Calculated properties

According to RPBE ΔSCF on r²SCAN+rVV10 geometries, a surface Ti atom (bonded to 5 N, and to O of the adsorbate; 0.1 Å below the adsorbate-free surface's top heavy atom) beside intact adsorbed H2O2 on clean (100)-oriented TiN surface (adsorption density 0.86 nm⁻²) (remark: its lab check passed, but had no case like this; at best metastable, as a reacted form is lower) has a ΔBE(Ti 2p3/2) vs. the substrate peak of 0.08 eV.

According to RPBE ΔSCF on r²SCAN+rVV10 geometries, a surface Ti atom (bonded to 8 Si, and to N of the adsorbate; level with the adsorbate-free surface's top heavy atom) beside intact adsorbed NH3 on bare C54-TiSi2(001) (coverage 0.64 per nm²) (remark: its lab check passed, but had no case like this; the thin slab distorts; the surface is metastable, as it has a lower form) has a ΔBE(Ti 2p3/2) vs. the substrate peak of 0.60 eV.